First-principles data

[r²SCAN ΔSCF] amorphous In-Ga oxide (In:Ga = 1:5), Ga atom (with a share of the trapped electrons; neighbours O at 1.89, 1.91 and 1.92 Å; nearest metal Ga at 2.44 Å; 4.76 Å from the defect) at interstitial H (charge -1; as a hydroxyl; nearest metals Ga at 2.2 Å, In at 2.6 Å, Ga at 2.8 Å, Ga at 2.8 Å and Ga at 3.1 Å) (remark: not checked against measurements; a learned potential made the glass; metals trap two of the electrons, and in HSE06 such forms are almost never as stable as charge +1; includes a lasting rearrangement of the glass; without the cell's charged background, about 0.2 eV higher per unit of positive charge): Ga 2p BE shift vs. mean Ga BE of the defect-free film = -0.80 eV
[r²SCAN ΔSCF] a-InGaO (In:Ga = 3:1), Ga atom (neighbours O at 1.84, 1.87, 1.91, 2.01 and 2.10 Å; nearest metal In at 3.04 Å; 2.38 Å from the defect) at an O vacancy (charge +2; the missing O was bonded to 3 In and 1 Ga; nearest metals In at 2.1 Å, Ga at 2.4 Å, In at 2.5 Å, In at 2.7 Å and Ga at 3.3 Å) (remark: not checked against measurements; a learned potential made the glass; without the cell's charged background, about 0.2 eV higher per unit of positive charge): Ga 2p BE shift vs. mean Ga BE of the defect-free film = 0.15 eV
[r²SCAN ΔSCF] amorphous phase of In-Ga-Zn-O with 2:3:1 cation stoichiometry, Ga atom (neighbours O at 1.87, 1.92, 2.02 and 2.12 Å; H at 1.63 Å; nearest metal In at 3.02 Å; 1.63 Å from the defect) at an O vacancy holding one H (charge +1; as H on metal; the missing O was bonded to 1 In and 2 Ga; nearest metals Ga at 1.6 Å, In at 2.5 Å, Ga at 2.8 Å, Ga at 2.8 Å and In at 3.2 Å) (remark: not checked against measurements; a learned potential made the glass; includes a lasting rearrangement of the glass; without the cell's charged background, about 0.2 eV higher per unit of positive charge): Ga 2p BE shift vs. mean Ga BE of the defect-free film = 0.12 eV
[r²SCAN ΔSCF] amorphous Ga-Zn oxide (Ga:Zn = 2:1), Ga atom (with a share of the trapped electrons; neighbours O at 1.91, 1.93 and 1.94 Å; nearest metal Ga at 2.65 Å; 1.49 Å from the defect) at an O vacancy (charge 0; the missing O was bonded to 2 Ga and 1 Zn; nearest metals Ga at 1.4 Å, Ga at 1.5 Å, Zn at 2.1 Å, Zn at 3.1 Å and Ga at 3.1 Å) (remark: not checked against measurements; a learned potential made the glass): Ga 2p BE shift vs. mean Ga BE of the defect-free film = -0.06 eV
[HSE06 ΔSCF on r²SCAN geometries] amorphous phase of In-Ga-Zn-O with 1:1:4 cation stoichiometry, Ga atom (neighbours O at 1.83, 1.84 and 1.86 Å; H at 1.65 Å; nearest metal Zn at 3.08 Å; 1.65 Å from the defect) at an O vacancy holding one H (charge +1; as H on metal; the missing O was bonded to 1 Ga and 2 Zn; nearest metals Ga at 1.8 Å, Zn at 2.1 Å, Zn at 2.8 Å, Zn at 3.2 Å and Zn at 3.3 Å) (remark: not checked against measurements; a learned potential made the glass; without the cell's charged background, about 0.2 eV higher per unit of positive charge): Ga 2p BE shift vs. mean Ga BE of the defect-free film = 0.65 eV
[r²SCAN ΔSCF] amorphous phase of In-Ga-Zn-O with 2:1:1 cation stoichiometry, Ga atom (with a share of the trapped electrons; neighbours O at 1.93, 1.93, 2.00 and 2.27 Å; nearest metal Ga at 2.56 Å; 1.59 Å from the defect) at an O vacancy (charge 0; the missing O was bonded to 1 In, 2 Ga and 1 Zn; nearest metals Ga at 1.6 Å, Ga at 1.6 Å, In at 2.2 Å, Zn at 2.4 Å and In at 3.7 Å) (remark: not checked against measurements; a learned potential made the glass): Ga 2p BE shift vs. mean Ga BE of the defect-free film = 0.10 eV
[HSE06 ΔSCF on r²SCAN geometries] a-InGaO (In:Ga = 1:1), Ga atom (with a share of the trapped electrons; neighbours O at 1.88, 1.95 and 1.99 Å; nearest metal Ga at 2.55 Å; 1.69 Å from the defect) at an O vacancy (charge 0; the missing O was bonded to 1 In and 2 Ga; nearest metals Ga at 1.5 Å, Ga at 1.7 Å, In at 2.3 Å, In at 3.5 Å and In at 3.6 Å) (remark: not checked against measurements; a learned potential made the glass): Ga 2p BE shift vs. mean Ga BE of the defect-free film = -0.50 eV
[r²SCAN ΔSCF] amorphous InGaZnO₄ cooled from the melt at 270 K/ps, Ga atom (neighbours O at 1.88, 1.88, 1.94, 1.96 and 2.10 Å; nearest metal Zn at 2.73 Å; 2.7 Å from the defect) at interstitial H (charge +1; as a hydroxyl; nearest metals Zn at 2.3 Å, Zn at 2.5 Å, Ga at 2.7 Å, Ga at 3.0 Å and In at 3.0 Å) (remark: not checked against measurements; a learned potential made the glass; without the cell's charged background, about 0.2 eV higher per unit of positive charge): Ga 2p BE shift vs. mean Ga BE of the defect-free film = 0.49 eV
[PBEsol ΔSCF on HSE06 geometries] all-amorphous Al₂O₃-on-InGaZnO₄ stack, Ga atom (bonded to 5 O at 1.86 to 2.00 Å; 2.7 Å from the defect's centre; 0.8 Å into the amorphous InGaZnO4 from the interface) at an O vacancy with added S (charge +6; 2.3 Å into the amorphous InGaZnO4 from the interface) in a stack (remark: atoms' shifts narrowly missed their lab check; one small model of the interface; includes a wider rearrangement of the stack; an unsure alignment; atoms move off their sites; the passivant doesn't stay bonded at the defect): Ga 2p core-level shift with respect to the mean binding energy in the interior of a-InGaZnO₄ without the defect = 0.99 eV, initial-state component of the Ga 2p binding-energy shift, referenced to the average peak position inside the pristine a-InGaZnO₄ = 0.78 eV, final-state contribution to the Ga 2p core-level shift relative to the mean line inside defect-free amorphous InGaZnO₄ = 0.21 eV
[HSE06 ΔSCF on r²SCAN geometries] amorphous phase of In-Ga-Zn-O with 1:4:1 cation stoichiometry, Ga atom (neighbours O at 1.83, 1.85, 1.85, 2.01 and 2.17 Å; nearest metal Ga at 2.93 Å), defect-free, quenched sample 7 (remark: not checked against measurements; a learned potential made the glass): Ga 2p BE shift vs. mean Ga BE of the defect-free film = -0.15 eV
[PBEsol ΔSCF on HSE06 geometries] pseudomorphic Al₀.₂₅Ga₀.₇₅N/GaN(0001), Ga atom (bonded to 3 N at 1.94 Å; 2.0 Å from the defect's centre; 6.1 Å into the Al0.25Ga0.75N from the interface at the N face (000-1) of GaN) at an N vacancy (charge +1; 6.1 Å into the Al0.25Ga0.75N from the interface at the Ga face (0001) of GaN) in a stack (remark: atoms' shifts narrowly missed their lab check; one small model of the interface; the alloy is an ordered stand-in): EB(Ga 2p, with defect) − EB(Ga 2p, same atom without defect) = 0.47 eV, Ga 2p core-level shift in the initial-state approximation, with respect to the same atom in the absence of the defect = 0.88 eV, final-state term of ΔEB(Ga 2p) relative to the same atom in the defect-free model = -0.41 eV
[r²SCAN ΔSCF] amorphous phase of In-Ga-Zn-O with 10:1:1 cation stoichiometry, Ga atom (neighbours O at 1.80, 1.82, 1.84 and 1.94 Å; nearest metal In at 3.01 Å; 2.23 Å from the defect) at an O vacancy (charge +2; the missing O was bonded to 3 In and 1 Ga; nearest metals Ga at 2.2 Å, In at 2.3 Å, In at 2.8 Å and Ga at 3.9 Å) (remark: not checked against measurements; a learned potential made the glass; includes a lasting rearrangement of the glass; without the cell's charged background, about 0.2 eV higher per unit of positive charge): Ga 2p BE shift vs. mean Ga BE of the defect-free film = 0.38 eV
[LAK ΔSCF on r²SCAN geometries] a-GaZnO (Ga:Zn = 1:5), Ga atom (with a share of the trapped electrons; neighbours O at 1.84, 1.86 and 1.95 Å; nearest metal Ga at 2.41 Å; 2.73 Å from the defect) at interstitial H (charge -1; as a hydroxyl; nearest metals Ga at 2.3 Å, Zn at 2.6 Å, Zn at 2.7 Å, Ga at 2.7 Å and Ga at 3.4 Å) (remark: not checked against measurements; a learned potential made the glass; metals trap two of the electrons, and in HSE06 such forms are almost never as stable as charge +1; without the cell's charged background, about 0.2 eV higher per unit of positive charge): Ga 2p BE shift vs. mean Ga BE of the defect-free film = -0.72 eV
[HSE06 ΔSCF on r²SCAN geometries] amorphous Ga2O3, Ga atom (neighbours O at 1.93, 1.96, 1.96, 2.01 and 2.23 Å; H at 1.64 Å; nearest metal Ga at 2.90 Å; 1.64 Å from the defect) at interstitial H (charge -1; as H on metal; nearest metals Ga at 1.6 Å, Ga at 2.0 Å, Ga at 2.7 Å, Ga at 2.9 Å and Ga at 2.9 Å) (remark: not checked against measurements; a learned potential made the glass; usually not the lowest form at this charge; without the cell's charged background, about 0.2 eV higher per unit of positive charge): Ga 2p BE shift vs. mean Ga BE of the defect-free film = -0.61 eV
[r²SCAN ΔSCF] a-InGaO (In:Ga = 1:2), Ga atom (with a share of the trapped electrons; neighbours O at 1.85, 1.93 and 2.02 Å; nearest metal Ga at 2.47 Å; 1.75 Å from the defect) at an O vacancy holding one H (charge -1; as H on metal; the missing O was bonded to 2 Ga; nearest metals Ga at 1.4 Å, Ga at 1.7 Å, Ga at 2.6 Å, In at 2.9 Å and In at 3.5 Å) (remark: not checked against measurements; a learned potential made the glass; metals trap two of the electrons, and in HSE06 such forms are almost never as stable as charge +1; without the cell's charged background, about 0.2 eV higher per unit of positive charge): Ga 2p BE shift vs. mean Ga BE of the defect-free film = -0.52 eV
[r²SCAN ΔSCF] a-GaZnO (Ga:Zn = 5:1), random atom, defect-free (remark: not checked against measurements; a learned potential made the glass): Ga 2p BE shift vs. the defect-free film's Ga mean (average of 16 sites) = -0.07 eV, ΔBE(Ga 2p) relative to the Ga mean in the defect-free film (min of 16 sites) = -0.41 eV, Ga 2p BE shift vs. the defect-free film's Ga mean (highest of 16 sites) = 0.42 eV, 1-standard-deviation spread of the Ga 2p XPS chemical shift over 16 sites = 0.24 eV, mean shift in Ga 2p core-electron binding energy (ΔCEBE) across the 6 sites whose first coordination shell is 4 O, measured from the Ga average in the defect-free film = 0.00 eV, mean shift in Ga 2p core-electron binding energy (ΔCEBE) across the 10 sites whose first coordination shell is 5 O, measured from the Ga average in the defect-free film = -0.11 eV
[LAK ΔSCF on r²SCAN geometries] a-InGaO (In:Ga = 2:1), Ga atom (neighbours O at 1.90, 1.97, 2.00, 2.00, 2.03 and 2.03 Å; nearest metal In at 2.87 Å), defect-free, quenched sample 3 (remark: not checked against measurements; a learned potential made the glass): Ga 2p BE shift vs. mean Ga BE of the defect-free film = -0.67 eV
[r²SCAN ΔSCF on HSE06 geometries] Si3N4 on the polar faces of Al0.25Ga0.75N, Ga atom (bonded to 3 N at 1.94 to 1.98 Å; 1.9 Å from the defect's centre; 4.0 Å into the Al0.25Ga0.75N from the interface at the N face (000-1) of Al0.25Ga0.75N) at an N vacancy (charge +1; 3.3 Å into the Al0.25Ga0.75N from the interface at the N face (000-1) of Al0.25Ga0.75N) in a stack (remark: atoms' shifts narrowly missed their lab check; one small model of the interface): EB(Ga 2p, with defect) − EB(Ga 2p, same atom without defect) = 0.39 eV
[r²SCAN ΔSCF] zinc-blende GaSb (F-43m), vacancy of Sb next to interstitial H, charge 0, atom: Ga with 1 H at 1.57 Å and 3 Sb at 2.64 to 2.66 Å, 1.6 Å from the defect (remark: such values missed their lab check, which had only other elements; one k-point can split like atoms by about 0.3 eV): ΔEB(Ga 2p) relative to the perfect crystal = -0.29 eV, initial-state contribution to the Ga 2p core-level shift relative to the perfect crystal = -0.35 eV, final-state contribution to the Ga 2p core-level shift relative to the perfect crystal = 0.06 eV
[HSE06 ΔSCF on r²SCAN geometries] magnesium oxide, complex of a gallium-for-magnesium substitution and hydrogen at an interstitial site, charge 0, atom: Ga with 1 H at 1.46 Å and 3 O at 1.93 Å, part of the defect (remark: such values missed their lab check, which had only other elements): Ga 2p core-level shift with respect to Ga_Mg in the +1 charge state = -0.91 eV
[HSE06 ΔSCF on r²SCAN geometries] aluminum nitride, complex of a gallium-for-aluminum substitution and a hafnium-for-aluminum substitution, charge -1, atom: Ga with 3 N at 2.02 to 2.07 Å, part of the defect (remark: such values missed their lab check, which had only other elements): Ga 2p core-level shift with respect to Ga_Al in the 0 charge state = -1.39 eV
[HSE06 ΔSCF on r²SCAN geometries] wurtzite GaN (P63mc), P on N's site next to S on N's site, charge +1, atom: Ga with 2 N at 1.89 Å, 1 P at 2.18 Å and 1 S at 2.25 Å, 2.2 Å from the defect (remark: such values missed their lab check, which had only other elements): ΔEB(Ga 2p) relative to the perfect crystal = 0.56 eV
[HSE06 ΔSCF on r²SCAN geometries] amorphous phase of In-Ga-Zn-O with 1:2:1 cation stoichiometry, Ga atom (neighbours O at 1.83, 1.84 and 1.85 Å; H at 1.65 Å; nearest metal Zn at 3.05 Å; 1.65 Å from the defect) at an O vacancy holding one H (charge -1; as H on metal; the missing O was bonded to 1 In and 2 Ga; nearest metals Ga at 1.9 Å, Ga at 1.9 Å, Zn at 3.0 Å, Ga at 3.1 Å and Ga at 3.2 Å) (remark: not checked against measurements; a learned potential made the glass; it may ionize in a larger cell; metals trap two of the electrons, and in HSE06 such forms are almost never as stable as charge +1; includes a lasting rearrangement of the glass; without the cell's charged background, about 0.2 eV higher per unit of positive charge): Ga 2p BE shift vs. mean Ga BE of the defect-free film = -0.22 eV